Calculated properties

[r2SCAN+rVV10] single Mn atom adsorbed on the Cu(110) surface at a biaxial tensile strain of 3% (remark: this method missed its lab check on metal adatoms; the adatom is metastable, as it's lower once it enters or rearranges the surface): adsorption energy from the free atom (negative if bound) = -3.191 eV
[RPBE] single Mo atom adsorbed on the Al(111) surface at a biaxial tensile strain of 3% (remark: the same calculation in r2SCAN+rVV10 missed its lab check on metal adatoms; functionals disagree on its spin): adsorption energy from the free atom (negative if bound) = -3.197 eV